DFT results

| Crystal | Symmetry | Functional | Remark | Enthalpy of mixing ΔH_mix from the C2/m end members Zr2HfTaC2N2 and Mo2HfTaC2N2 [meV atom⁻¹] |
|---|---|---|---|---|
| ZrMo3Hf2Ta2C4N4 | C2/m | PET-MAD-S 1.6 (machine-learned potential) | doubtful: the cell and its end members may not have kept one structure | 21.22 |
| monoclinic C4Hf2MoN4Ta2Zr3 | C2/m, no. 12 | PET-MAD-S 1.6 (machine-learned potential) | doubtful: the cell and its end members may not have kept one structure | -16.89 |